Calculated properties

* AsP3 (space group Cm, No. 8): r2SCAN+rVV10 electron mass (at 2° from c) 0.099 m_e, electron mass (at 2° from the normal to the bc plane) 0.18 m_e, electron mass (along b) 1.7 m_e
* KBeScTe3 (potassium beryllium scandium telluride) (space group Cmcm, No. 63): r2SCAN+rVV10 electron mass (along a) 0.27 m_e, electron mass (along c) 1.6 m_e, electron mass (along b) 2.2 m_e